DFT results

[r2SCAN meta-GGA] AlN (P63mc), wurtzite structure, in shear on (10-10) along [0001], other stresses relaxed (remark: past the first instability in r2SCAN): d_min(Al–N) at peak stress (neighbor pairs of the unstrained lattice) = 1.84 Å, longest Al-N distance at maximum stress among pairs that are neighbours in the undeformed lattice = 2.04 Å